Computed values

[r²SCAN] Ti (P6/mmm), +0.75% uniaxial strain along [0001]: mean transverse strain ε_trans = -0.133 %
[r²SCAN] hexagonal TaRuCo (P63/mmc), +3% uniaxial deformation along [0001]: mean transverse strain ε_trans = -0.703 %
[r²SCAN] tetragonal VPd7 (I4/mmm), -1% uniaxial deformation along [110]: mean transverse strain ε_trans = 0.319 %
[r²SCAN] tetragonal Al6P5As (P-4m2), +1.6% uniaxial deformation along [001]: mean transverse strain ε_trans = -0.509 %
[HSE06] InGaAsP (P-4m2), -0.75% uniaxial strain along [001]: mean transverse strain ε_trans = 0.250 %
[r²SCAN] LiNbO3-type ZnSnO3 (R3c), +1.5% uniaxial strain along [1-100]: mean transverse strain ε_trans = -0.487 %
[r²SCAN] tetragonal Sr4SnTe5 (I4/mmm), -0.75% uniaxial deformation along [001]: mean transverse strain ε_trans = 0.080 %
[r²SCAN] tetragonal Ga2Se2Te (I41md), -3% uniaxial deformation along [001]: mean transverse strain ε_trans = 0.528 %